Computed values

Compound	Space group	Theory	Result
Ba2InSbSe5	Cmc2_1	r2SCAN+rVV10	modulus of the antimony nuclear quadrupole coupling e²Qq/h 178 MHz; max. NQR freq. (Sb) 53.2 MHz
CrMnAlB2	Amm2	r²SCAN	stiffness coefficient c44 166 GPa; stiffness coefficient c55 166 GPa; stiffness coefficient c66 206 GPa
TbBr2Cl	C2/m	r2SCAN+rVV10	first-neighbor distance r(Tb–Cl) 2.65 Å; first-neighbor distance r(Tb–Br) 2.80 Å
LaCuZn	P-6m2	r²SCAN	formation energy -0.3 eV atom⁻¹
LaY3Au4	R-3m	r²SCAN	number of electrons in occupied 5d states per Au atom 9.6; centre of gravity of the occupied Au 5d states with respect to the Fermi energy -5.00 eV
RbIF2	R-3m	r²SCAN	first-neighbor distance r(I–F) 2.11 Å; first-neighbor distance r(Rb–F) 2.86 Å
La4PdAl	P2_1/m	r²SCAN	number of electrons in occupied 5d states per La atom 2.3; centre of gravity of the occupied La 5d states with respect to the Fermi energy -1.40 eV; number of electrons in occupied 4f states per La atom 0.1; centre of gravity of the occupied La 4f states with respect to the Fermi energy -1.24 eV; number of electrons in occupied 4d states per Pd atom 9.2; centre of gravity of the occupied Pd 4d states with respect to the Fermi energy -3.35 eV
Sc2ZrPd3	Cmmm	r²SCAN	modulus of the zirconium nuclear quadrupole coupling e²Qq/h 4.17 MHz; max. NQR freq. (Zr) 1.16 MHz
Pd3Au4Zn2	Immm	r²SCAN	R(450 nm) 53 %; R(550 nm) 59 %; R(633 nm) 64 %; R(650 nm) 65 %
SrPdCuSb2	P4/nmm	r²SCAN	density of states at the Fermi level with spin-orbit coupling 0.39 per eV per atom
Sr2MgRh4Bi3	P-4m2	r²SCAN	real part of the relative permittivity at 633 nm -3.5; ε″(633 nm) 16
Sr4S3	R-3m	r2SCAN+rVV10	Bader partial charge averaged over Sr sites 1.37 e; Bader partial charge averaged over S sites -1.55 e